Calculated properties

| Compound | Symmetry | Theory | Calculated band gap [eV] |
|---|---|---|---|
| InZnAgTe₃ | Cm | G0W0 with spin-orbit coupling | 0.96 |
| Ag₂RbI₃ | Cmcm | DD-r2SCANH with spin-orbit coupling | 3.97 |